crystal; symmetry; case; method; frequency below which phonons contribute 50% of κ_L [cm⁻¹]; frequency below which phonons contribute 90% of κ_L [cm⁻¹]
Ge3AsP2; C2/m; absolute temperature 300 K; r2SCAN+rVV10; 54; 127
MnBaSe2; P21/c; absolute temperature 300 K; r2SCAN+rVV10; 31; 94
InRbS2; I4/mcm; absolute temperature 300 K; r2SCAN+rVV10; 46; 127
In4Se3S2; C2/m; at 300 K; r2SCAN+rVV10; 37; 105
RhFeCa3O6; R-3c; absolute temperature 600 K; r2SCAN+U; 90; 292
strontium phosphinate; C2/c; absolute temperature 300 K; r2SCAN+rVV10; 55; 130
ZrSrSi2O7; C2; absolute temperature 300 K; r2SCAN; 92; 337
CaSr2S3; P-3m1; absolute temperature 300 K; r2SCAN+rVV10; 69; 159
GeSi; Pmma; absolute temperature 300 K; r2SCAN; 61; 152
CuNi9O10; P-1; at 600 K; r2SCAN+U; 94; 230
Ca2Ba2SbAsO; I4mm; absolute temperature 300 K; r2SCAN+rVV10; 38; 179
PbO2; Pnma; at 600 K; r2SCAN; 57; 324